Simulation summary

[DFT (r2SCAN)] rhombohedral RuV₂N [R3m]: shear modulus = 132 GPa, Young's modulus = 344 GPa, Poisson ratio = 0.30, density = 8.11 g/cm³, hydrostatic bulk modulus = 288 GPa, universal anisotropy index = 0.44
[r2SCAN+U] monoclinic RhCoSr₃O₆ [C2/c]: elastic constant (C46) = -9.7 GPa
[hybrid DFT (HSE06)] orthorhombic AlIn₃Te₄ [Pmn2₁]: computed band gap with spin-orbit coupling = 0.00 eV
[DFT (r2SCAN)] orthorhombic PuAsOSe₂ [Pccm]: volume = 21.4 Å³ per atom
[DFT (r2SCAN)] tetragonal CuCaSr₂Ba [P4/mmm]: field gradient Vzz (Ba) = -3.43 ×10²¹ V/m², field gradient's asymmetry (Ba) = 0.00, quadrupole coupling size (Ba) = 19.6 MHz, highest NQR line (Ba) = 9.80 MHz, field gradient Vzz (Sr) = -5.11 ×10²¹ V/m², field gradient's asymmetry (Sr) = 0.24
[DFT (r2SCAN)] chalcopyrite CuBS₂: electron density of states mass = 0.47 m_e, effective density of conduction states at 300 K = 8.1e+18 per cm³, distance to the next conduction band = 1.14 eV, hole mass = 0.98 m_e, hole density of states mass = 0.96 m_e, effective density of valence states at 300 K = 2.4e+19 per cm³
[DFT (r2SCAN)] MoRu [C2/m]: nearest neighbours (Mo–Mo) = 2.58 Å, nearest neighbours (Ru–Ru) = 2.66 Å
[DFT (r2SCAN)] CsGd(CO3)2 [P-1]: nearest neighbours (C–O) = 1.27 Å, nearest neighbours (Gd–O) = 2.33 Å, nearest neighbours (Cs–O) = 2.96 Å
[DFT (r2SCAN)] monoclinic Hf₅ScN₅ [C2/m]: mean Bader basin volume (Sc) = 8.7 Å³, mean Bader basin volume (Hf) = 13.5 Å³, mean Bader basin volume (N) = 12.3 Å³
[DFT (r2SCAN)] hexagonal Sn₃Zr₅Si [P6₃/mcm]: absorption of a small sphere in water (400 to 700 nm) = 14 μm²/μm³, absorption of a small sphere in water (700 to 1350 nm) = 5.0 μm²/μm³
[r2SCAN+rVV10] triclinic C₃H₁₀Cl₂N₂O₄ [P-1]: hole mass (at 9° from [110]) = 5.2 m_e, hole mass (at 15° from the normal to the ab plane) = 8.3 m_e, hole mass (at 15° from [1−10]) = 18 m_e
[r2SCAN+rVV10] rhombohedral MnMgSe₂ [R3m]: nearest neighbours (Mn–Se) = 2.53 Å, nearest neighbours (Mg–Se) = 2.55 Å